[rev-vdW-DF2] HF* → F* + H* on Rh(111) (remark: not checked against measurements): reaction energy with each species adsorbed separately = -0.21 eV
[B2GP-PLYP-D3(BJ)//ωB97X-D3(BJ)] dissociative (e,2e) reaction of gas-phase RhOI leading to neutral RhO and the I⁺ ion (remark: not checked against measurements; includes a large, rough spin-orbit shift): thermochemical threshold at 0 K = 12.68 eV
[r2SCAN+rVV10] SiH2I2 adsorbed on Si(100)-(2×1), with one F on each dimer atom, coverage 0.85 per nm², reacted: split into SiH2FI (with F from the surface, unbound) and I (on Si), 1 I-Si bond opened (remark: not checked against measurements; other products may be lower): energy change on reactive adsorption of the gas-phase molecule (negative if exothermic) = -0.89 eV
[transition-state theory on rev-vdW-DF2//r2SCAN+rVV10] amorphous SiO₂ with 4.1×10¹⁴ OH/cm², reaction O-H* + BuCHCH2 → O-(BuCHCH2·H)* (BuCHCH2 = 1-hexene), 1.45 nm² cell, gas at 10 Pa (remark: this method missed its lab check on sticking probabilities; a higher saddle may lie on the way; an unconfirmed saddle; an upper limit; from a constrained structure, not a true saddle; one patch of a glass that a learned potential made; the product can fall back, so it assumes a further step that takes 1 s; the slab has a lower form): log10 of the site-normalized net reaction rate in s⁻¹ at 150 °C, with competing channels neglected = -9.0, log10 of the site-normalized net reaction rate in s⁻¹ at 250 °C, with competing channels neglected = -7.4, log10 of the site-normalized net reaction rate in s⁻¹ at 350 °C, with competing channels neglected = -6.8, log10 of the site-normalized net reaction rate in s⁻¹ at 450 °C, with competing channels neglected = -7.7
[DD-r2SCAN] zircon-type hafnium silicate, Sb-for-Hf substitution, in its lowest form at each charge (remark: not checked against measurements): relaxation volume in charge state -1 with the Fermi level at the valence band maximum = 11.0 Å3, trace of the relaxation volume tensor for q = -1, E_F at the CBM = 7.1 Å3, biaxial strain coefficient of the formation energy ((001) plane, tensile strain positive) in charge state -1, Fermi energy at the valence-band maximum = -225 meV/%, slope of defect formation energy vs. tensile strain, uniaxial stress along [100], charge -1, Fermi level at the valence band edge = -106 meV/%
[rev-vdW-DF2] CH3NCH2 adsorbed on Ni/Si-terminated NiSi(111) (remark: this method missed its lab check): E_ad (negative = bound) = -2.44 eV, energy of formation from CH₄(g), NH₃(g) and H₂(g) = 0.67 eV
[r2SCAN-D4//ωB97X-D3(BJ)] gas-phase dissociative ionization e⁻ + Hf(OMe)4 → Hf(OMe)3⁺ + OCH3 + 2 e⁻ (remark: not checked against measurements): thermochemical threshold at 0 K = 10.84 eV
[rev-vdW-DF2//r2SCAN+rVV10] clean ruthenium (0001) surface, tricarbonyl(2,3-dimethylbutadiene)ruthenium adsorbed on a full inhibitor layer of acetic acid (bound by AcOH → C2H3O2* + ½ H2; 7.6 per nm²), 1.57 nm² cell (remark: not checked against measurements): energy of molecular adsorption, with negative values meaning bound = -0.36 eV
[r2SCAN+rVV10 on rescaled rev-vdW-DF2 geometries] substitutional Sn on one Si site 3.1 Å below the Si-terminated PtSi(011) surface, axes b < a < c (remark: the same calculation in rev-vdW-DF2 missed its lab check on pure metals): E_sub (Sn replacing Si, solid α-Sn and solid Si references) = 0.91 eV, segregation energy E_seg with respect to the same type of site at a depth of 5.1 Å (negative if this site is favoured) = -0.03 eV
[r2SCAN+rVV10//rev-vdW-DF2] CH₂CHNCH₂/NiSi₂(111) (Si-terminated) (remark: the same calculation in rev-vdW-DF2 missed its lab check on binding energies): ΔG_ads (harmonic approximation, 200 °C, 10 Pa) = -0.83 eV, ΔG_ads (harmonic approximation, 300 °C, 10 Pa) = -0.54 eV, ΔG_ads (harmonic approximation, 400 °C, 10 Pa) = -0.25 eV
[HSE06] 4H-silicon carbide (space group P6₃mc), vacancy-mediated Sb diffusion on the Si sublattice, path: the lowest for long-range travel within one plane, charge +1 (remark: a rival form or path lies close; the supercell may bias an open shell's anisotropy; not checked against measurements): ∂E_m/∂ε_biax in the (001) plane, tensile strain positive = -344 meV/%, minimum strain derivative of the migration barrier over orientations, uniaxial stress along [100] (tensile strain positive) = -200 meV/%, largest (most positive) strain coefficient of the migration energy among orientations, under uniaxial tension along [100] = -28 meV/%
[rev-vdW-DF2] Sc(N(CH3)2)3 adsorbed on Al/Sc-terminated Al3Sc(111) (remark: this method missed its lab check on binding energies): ΔG_ads (harmonic approximation, 200 °C, 10 Pa) = -1.16 eV, ΔG_ads (harmonic approximation, 300 °C, 10 Pa) = -0.83 eV, ΔG_ads (harmonic approximation, 400 °C, 10 Pa) = -0.51 eV
[r2SCAN] substitutional N on the O site in amorphous In-Zn-O (In:Zn = 2:1), charge +1, as N bonded to an O, with O bonded to Zn at 1.86 Å, In at 2.22 Å, and N bonded to In at 2.18 Å, In at 2.26 Å, In at 2.35 Å, Zn at 2.38 Å (remark: a learned potential made the glass): O–N bond distance = 1.552 angstrom, highest local vibrational mode frequency of the defect (harmonic, frozen host) = 722 cm-1, Bader charge q_Bader of that O = -0.88 e, Bader charge q_Bader of that N = -0.90 e
[r2SCAN] TiIrSi (space group Pnma), r2SCAN structure, axes b < a < c: (ρ₀λ)_a, constant mean free path = 23.0 ×10⁻¹⁶ Ω m², product of bulk resistivity and electron mean free path for current along b, with constant mean free path = 16.8 ×10⁻¹⁶ Ω m², ρ₀λ product along c (constant mean free path approximation) = 14.8 ×10⁻¹⁶ Ω m², ρ·λ (constant-MFP model, with ρ taken as 3/Tr σ) = 17.6 ×10⁻¹⁶ Ω m²
[HSE06] (Ge)(O)(Si)Si• center plus F near the interface between HfO₂/SiO₂ and Si₀.₅Ge₀.₅(001) epitaxially strained to Si, 0.4 Å into the Si0.5Ge0.5 from interface 4, the lower (001) face of Si0.5Ge0.5 against SiO2 (remark: one site in one model; the site was built around H, so may be tight; a lower structure may be missing; not checked against measurements): binding energy (positive if bound) relative to interstitial F 6.6 Å into the Si0.5Ge0.5 (Fermi level at the VBM of Si0.5Ge0.5) = 3.35 eV, binding energy (positive if bound) relative to interstitial F 6.6 Å into the Si0.5Ge0.5 (Fermi level at mid-gap of Si0.5Ge0.5) = 3.65 eV, binding energy (positive if bound) relative to interstitial F 6.6 Å into the Si0.5Ge0.5 (Fermi level at the CBM of Si0.5Ge0.5) = 3.06 eV
[HSE06] an O vacancy near the interface of Al2O3 on cation-terminated In0.5Ga0.5As(001), 4.5 Å into the amorphous Al2O3 from interface 2, the lower cation-terminated (001) face of In0.5Ga0.5As against Al2O3, at a site bonded to 3 Al (remark: one site in one model; this method missed its lab check): 27Al isotropic hyperfine interaction at the main spin-bearing atom, charge state +1 = 436.9 MHz
[HSE06] ordered InAs₀.₂₅P₀.₇₅ (space group P-43m), S-for-P substitution, an ordered alloy, with the pure elements as reservoirs (remark: not checked against measurements): defect formation enthalpy with the Fermi energy at midgap = -0.77 eV, lowest-formation-energy charge state at midgap = 1 e, defect formation energy ΔH_D,q (q = +1, E_F = E_V) = -1.34 eV
[ωB97M-V//r2SCAN+rVV10] tBuCOOH adsorbed on amorphous Al2O3 with 7.2 OH per nm², coverage 0.90 per nm², intact (remark: not checked against measurements; one small patch, and a learned potential made the glass; the surface is metastable, as it has a lower form): energy of adsorption, negative when adsorption is favorable = -1.53 eV
[transition-state theory on rev-vdW-DF2//r2SCAN+rVV10] clean copper (111) surface, tetrakis(dimethylamido)molybdenum adsorbed, 0.88 nm² cell, gas at 10 Pa (remark: this method missed its lab check on desorption; crowded by its periodic images): log10(θ) at adsorption-desorption equilibrium for the intact molecule, 250 °C, reactions ignored = -6.7
[PBE0-D3(BJ)/SMD//B3LYP-D4] H₃PO₄-mediated Si–O bond scission in aqueous Si(OH)₃-OTi(OH)₃ (a molecular model of titanium silicate), 3 further explicit waters, etchant at 1 mol/L, associative path (remark: this method missed its lab check; includes the metal's uptake of water; the metal may hold too few waters; forms with a further bridge, which can be much lower, were left out): Gibbs energy change ΔG for forming the prereaction complex from the separated reactants at 25 °C = -0.7 kJ/mol, ΔG of TS1 for Si-O bond formation at 25 °C with respect to the separate reactants = 55.7 kJ/mol, free energy of intermediate 1 (adduct) at 25 °C with respect to the separated reactants = 42.2 kJ/mol, Gibbs free energy change from the isolated reactants to the second transition state (hydrogen transfer) at 25 °C = 69.1 kJ/mol, ΔG(separated reactants → adduct Int2) at 25 °C = 49.1 kJ/mol, TS3 free energy vs. free reactants (H transfer with Si-O bond rupture, 25 °C) = 64.3 kJ/mol
[HSE06-D3(BJ)//r2SCAN+rVV10] clean Si(001)-2×1, strained by +1.5% in its plane, reaction Ga (adatom) + Si (top layer) → Ga (top layer) + Si (adatom) (incorporation of an adatom), 2.44 nm² cell (remark: not checked against measurements): reaction energy for incorporation (negative = exothermic) = 0.05 eV
[r2SCAN] amorphous multicomponent oxide with In, Ga and Zn cations in a mole ratio of 2:1:1, O atom (neighbours Ga at 1.80 Å (which has 4 O), Ga at 1.81 Å (4 O), In at 2.60 Å (6 O)), defect-free, quenched sample 2 (remark: not checked against measurements; a learned potential made the glass): O 1s BE shift (initial state only) vs. mean O BE of the defect-free film = -0.10 eV
[LAK on r2SCAN geometries] amorphous Ga-Zn oxide (Ga:Zn = 1:5), Zn atom (bonded to 4 O at 1.90 to 2.04 Å), defect-free, quenched sample 1 (remark: such values missed their lab check; a learned potential made the glass): C_Q(⁶⁷Zn) = -19.2 MHz
[rev-vdW-DF2//r2SCAN+rVV10] TiN(100) surface carrying 5.6 adsorbed bromine atoms per nm², with no adsorbates beforehand, reaction Br(g) → Br(surface), 0.71 nm² cell (remark: not checked against measurements): ΔE_r averaged over coverage from 0 to this value = -3.22 eV
[TASK] oxygen vacancy (V_O) close to the interface between amorphous ZrO₂ and amorphous SiO₂, 0.3 Å into the amorphous ZrO2 from interface 1, at a site bonded to 1 Si + 1 Zr (remark: one site in one model; a metastable level in HSE06; the same calculation in HSE06 missed its lab check): E_t − E_v (+1/0), a-ZrO₂ = 2.06 eV
[HSE06 on r2SCAN geometries] a-InGaZnO₄ obtained at a quenching rate of 3 K ps⁻¹, Zn atom (bonded to 4 O; to 5 O without the defect; 3.63 Å from the defect) at interstitial H (charge -1; as H on metal; nearest metals Zn at 1.6 Å, Zn at 1.7 Å, Ga at 2.7 Å, In at 2.9 Å and In at 3.3 Å) (remark: such values missed their lab check; a learned potential made the glass; usually not the lowest form at this charge): C_Q(⁶⁷Zn) = 21.5 MHz
[HSE06] monoclinic gallium oxide, Ta-for-Ga substitution, on the 4i site with 6 O neighbours at a mean 2.00 Å: minimum Ta–O interatomic distance in charge state +2 = 1.92 angstrom, displacement of Ta from the lattice site in charge state +2 = 0.05 angstrom, minimum Ta–O interatomic distance in charge state +1 = 1.97 angstrom, displacement of Ta from the lattice site in charge state +1 = 0.03 angstrom
[DLPNO-CCSD(T)/CBS//B3LYP-D4 plus ωB97M-V/SMD solvation] wet-etch step in which aqueous OH⁻ cleaves Si(OH)F₂-F at the Si-F bond, 3 further explicit waters, etchant at 1 mol/L, associative path (remark: this method missed its lab check): Gibbs free energy of activation ΔG‡ at 25 °C for the greatest climb from the reactants or any previously reached minimum = 59.3 kJ/mol, log10 k (Eyring, per bond, k in s⁻¹, 25 °C, 1 M etchant) = 2.4
[r2SCAN ΔSCF on r2SCAN+rVV10 geometries] bare cubic TaN(100), distorted, N atom (in N2; bonded to N) of reacted N2O (split into N2 (on Ta) and O (on Ta)), coverage 0.65 per nm² (remark: not checked against measurements; the thin slab distorts; the surface is metastable, as it has a lower form; the slab is probably too thin, so it may be 0.4 eV off; other products may be lower): core-level N 1s binding-energy shift (relative to N bonded to N and O in gaseous N2O, after adding the adsorbate-free surface's work function) = -10.13 eV, initial-state part of the N 1s shift (relative to N bonded to N and O in gaseous N2O, after adding the adsorbate-free surface's work function) = -3.89 eV, final-state (screening) part of the N 1s shift (relative to N bonded to N and O in gaseous N2O, after adding the adsorbate-free surface's work function) = -6.24 eV
[rev-vdW-DF2] elementary step CHNH* + * → CNH* + H* on C54-TiSi₂(111) with Si termination: TS C···H distance (bond cleavage) = 1.74 angstrom, abs(ν_imag) at the TS, rigid slab = 960 cm-1, net atomic Bader charges summed over the adsorbate in the transition state = -2.12 e, zero-point energy contribution to the forward activation barrier = -0.19 eV
[rev-vdW-DF2] splitting of SiH₃CH₃* into CH₃* + SiH₃* on the mixed cobalt/silicon-terminated CoSi(100) surface (remark: this method missed its lab check; it probably has a faster way to split): activation energy from the adsorbed reactant = 0.88 eV, saddle-point energy with respect to the gaseous reactant = -0.34 eV
[PBEsol + a wind-force scattering model] Al (space group Fm-3m), jump of one solute Ta atom into a neighboring Al vacancy, 2.83 Å jump with fractional vector 0, 0.5, 0.5 (remark: the same calculation in r2SCAN missed its lab check): electron-wind coefficient K = Z*_wind ρ for current along the jump (negative for a push along the electron flow) = -1141 micro-ohm cm